Simulation summary

Co(C$_{10}$H$_{8}$N$_{2}$)(C$_{2}$O$_{4}$) (C2) | HSE06 | calculated band gap 3.12 eV
Na3PtIn3O8 (R-3m) | HSE06 | calculated band gap 3.53 eV